Within rigid-ion Morse (force field), GeO4Ti in No. 164 (ε_[11-20] = +2.25%, uniaxial) is found to have a volume of 22.1 Å³ per atom.
Within DFT (PBE), CoNi2Cu in P4mm (-3% biaxial strain in the (001) plane) is found to have a perpendicular strain ε_⊥ along the (001) normal of 3.552 %.
Within DFT (PBEsol), BiO6Sr2Ta in No. 148 (+2% (0001) biaxial strain) is found to have an energy difference ΔE with respect to the unstrained lattice of 9.713 meV atom⁻¹ and a mean in-plane stress (negative in compression) of 5.397 GPa.
ordered KBa1.5Sr1.5 in No. 160 was studied in SevenNet-0 (machine-learned potential), where its VRH shear modulus G equals 5.36 GPa, its E_Hill equals 14.50 GPa, its c11 equals 29.28 GPa, its c12 equals 13.07 GPa, its c13 equals 8.51 GPa and its c33 equals 29.03 GPa.
Within DFT-LDA, AgCu5Sn2 in No. 6 is found to have a volume of 14.2 Å³ per atom.
Within DFT (PBEsol), Cl3Cs4P3 in No. 8 is found to have a m_e* of 2.55 mₑ.
Within DFT (PBEsol), Mo2Ta2W in No. 69 (+1.5% (001) biaxial strain) is found to have a volume of 16.5 Å³ per atom.
Within MACE-MPA-0 (machine-learned potential), aluminium phosphate in No. 82 (under biaxial strain of -2.25% in the (001) plane, other dimensions fixed) (remark: without LO-TO splitting) is found to have a top zone-centre optical mode of 1072 cm-1.
MgCdZn2O4 in P3m1 (-3% uniaxial strain along [1-100]) was studied in revPBE, where its theoretical band gap equals 0.51 eV.
Ru4IrNi3 in Fmm2 (-1% biaxial strain in the (010) plane) was studied in DFT (PBE), where its electronic DOS in a window of about ±0.2 eV centered on the Fermi energy equals 1.309 states/eV per atom.
Mo3WSe8 in Imm2 (+1.2% biaxial strain in the (010) plane) was studied in PBE+D3(BJ) (remark: doubtful), where its m_e* equals 0.56 mₑ.
Within PBE+D2, Br2MnSe2Ti in No. 25 is found to have a magnetic moment of 0.82 μB per atom.
ThAs in Pm-3m was studied in PET-OMat-S (machine-learned potential) (remark: without LO-TO splitting), where its top zone-centre optical mode equals 131 cm-1.
Within LAK, AlAs2In4Sb3 in No. 160 is found to have a theoretical band gap of 0.16 eV.
Within PET-OMat-S (machine-learned potential), AsW in No. 186 is found to have a volume of 17.7 Å³ per atom.
Within r²SCAN+rVV10, a two-dimensional (2D) nanosheet of molybdenum diselenide (in-plane ε_xx = ε_yy = +0.5%) is found to have a theoretical E_g (direct) of 1.633 eV.
ordered InSe0.5S0.5 in No. 156 (P3m1 atomic arrangement with 33% mixed pairs) was studied in PET-OMat-S+D3(BJ) (machine-learned potential), where its energy difference ΔE with respect to the P-6m2 arrangement having 33% dissimilar-atom pairs equals 0.136 meV atom⁻¹.
Within DFT (PBE), Cu3S2Se2Ta in No. 35 (under biaxial strain of +2% in the (001) plane, other dimensions fixed) is found to have an energy difference ΔE with respect to the unstrained lattice of 6.331 meV atom⁻¹ and a mean in-plane stress (negative in compression) of 1.827 GPa.
calcite-type ScBO3 in R-3c was studied in DFT (PBE), where its m_e* equals 1.55 mₑ.
KLaHf2O6 in P4/mmm was studied in vdW-DF (remark: doubtful: it includes the strain energy of another functional's geometry), where its heat of formation equals -3.49 eV atom⁻¹.
MoS3Ti in No. 11 (-2.25% (001) biaxial strain) was studied in MACE-MPA-0 (machine-learned potential), where its energy difference ΔE with respect to the unstrained lattice equals 10.01 meV atom⁻¹ and its mean in-plane stress (negative in compression) equals -4.292 GPa.
Within DFT (PBE), NiPt2Si4Ti in No. 6 (ε_[010] = +1.5%, uniaxial) is found to have a lattice constant a of 5.483 angstrom, a length of lattice vector b of 3.562 angstrom, a c-axis length of 6.090 angstrom, a density ρ of 8.505 g/cc, a mean nearest-neighbor separation of 2.429 angstrom and a minimum first-shell distance around Pt of 2.426 angstrom.
Pd4Pt2Si3 in Amm2 was studied in r²SCAN+rVV10, where its volume equals 14.2 Å³ per atom.
Hf2VN3 in P-3m1 (-1.2% biaxial strain in the (11-20) plane) was studied in DFT (r2SCAN), where its electronic DOS in a window of about ±0.4 eV centered on the Fermi energy equals 0.418 states/eV per atom, its energy difference ΔE with respect to the unstrained lattice equals 2.882 meV atom⁻¹ and its mean in-plane stress (negative in compression) equals -4.300 GPa.